Computed values

Within DFT (r2SCAN), a neutral As-on-Sn antisite defect in CdSnAs2 (cadmium tin diarsenide) (space group R-3m) (28 atoms/cell) is found to have an electronic density of states near the Fermi level (within about 0.4 eV) of 0.494 states/eV per atom.

MnFeNi2 (space group Pmmm) was studied in DFT (LDA) (remark: not the ground state), where its total magnetic moment per atom equals 1.15 Bohr magnetons per atom.

Within DFT (LDA), a (110)-oriented film of LuAuSn (ca. 7 Å thick) is found to have an electronic density of states near the Fermi level (within about 0.2 eV) of 0.978 states/eV per atom.

Within PBE+D3(BJ), the (0 1 0) face of SnGeO4 (space group Cmmm) (slab thickness = 9.8 Å) is found to have an ionization potential (IP) of 7.13 eV.